compound & case & theory & remark & final-state contribution to the Si 2p core-level shift relative to the same atom without the defect [eV] \\
\hline
SiO2/GaN(1-100) & Si atom (bonded to 3 O at 1.57 to 1.85 Å and 1 N at 1.79 Å; 2.2 Å from the defect's centre; 0.7 Å into the amorphous SiO2 from the interface) at an O vacancy (charge +2; 1.4 Å into the amorphous SiO2 from the interface) in a stack & PBEsol ΔSCF on HSE06 geometries & atoms' shifts narrowly missed their lab check; one small model of the interface; the frozen core made Si's shifts 12% too large in test molecules & -0.30 \\